La2ScAlO6 (P4/mmm), at 2.5 GPa | PET-MAD-S 1.6 (machine-learned potential) | volume: 11.8 Å³ per atom
GeSi3 (P3m1), -2.4% biaxial strain in the (0001) plane | DFT (PBE) | lowest optical phonon at the zone centre (negative if imaginary): 86.93 cm⁻¹